Computed values

Zr₆CN₂ [P3̄1m], (101̄0) facet, 14.7 Å thick film; r²SCAN; E_surf: 1.99 J m⁻²
Co₂Ni₈Zn [C2/m], (100) facet, 12.2 Å thick film; SevenNet-l3i5 (machine-learned potential); E_surf: 2.45 J m⁻²
NiAu₈ [I4/mmm], (001) facet, 8.0 Å thick film; MACE-MPA-0 (machine-learned potential); E_surf: 0.95 J m⁻²
Mg₂ZnN₂ [I4/mmm], (100) facet, 4.7 Å thick film; LDA (remark: doubtful: it includes the strain energy of another functional's geometry); E_surf: 1.93 J m⁻²
HfZrCN [P3m1], (112̄0) facet, 4.8 Å thick film; r2SCAN+SOC (remark: doubtful: it includes the strain energy of another functional's geometry); E_surf: 2.98 J m⁻²
Mg4Au3Ga [P4/mmm], (110) surface, 4.6 Å film; LDA (remark: doubtful: it includes the strain energy of another functional's geometry); E_surf: 1.16 J m⁻²
Y₃AsS₂ [P3̄m1], (101̄0) facet, 10.2 Å thick film; r²SCAN; E_surf: 1.23 J m⁻²
RuCuGa2 [P4/mmm], (110) surface, 8.8 Å film; TM (remark: doubtful: it includes the strain energy of another functional's geometry); E_surf: 1.61 J m⁻²
LaCoC2 [Cc], (010) surface, 10.8 Å film; GGA-PBEsol; E_surf: 1.41 J m⁻²
KScTi₂O₆ [C2/c], (001) facet, 8.8 Å thick film; MACE-MPA-0 (machine-learned potential); E_surf: 0.71 J m⁻²
SrCa₂Au₃ [P4/mmm], (101) facet, 3.4 Å thick film; HSE (remark: doubtful: it includes the strain energy of another functional's geometry); E_surf: 0.76 J m⁻²
VMo₄ [C2/m], (100) facet, 12.6 Å thick film; MS-PBEl (remark: doubtful: it includes the strain energy of another functional's geometry); E_surf: 3.09 J m⁻²